First-principles data

tetragonal Rb₄RhAsCl₁₂ (P4/mmm); HSE06 hybrid DFT; theoretical band gap 0.08 eV
CsWBr6 (R3m); HSE06 hybrid DFT; theoretical band gap 1.03 eV